AgLiCuS₂ [#119], under 8 GPa / PBEsol / volume per atom 14 Å3/atom
CaMgPt₆O₈ [#200], ε_biax = +3% in the (110) plane / PBE / volume per atom 13 Å3/atom